Simulation summary

r2SCAN predicts that Ti4PdZnGa10 (Pmmm) has a net magnetic moment of 0.00 μB per atom.